Calculated properties

| compound | symmetry | functional | density [g/cm³] | energy above competing phases [meV/atom] | cohesive energy [eV/atom] | states at Fermi level [per eV per atom] |
|---|---|---|---|---|---|---|
| MnIr2Ga2 | P-3m1, No. 164 | r2SCAN | 12.22 | 89 | 5.04 | 0.34 |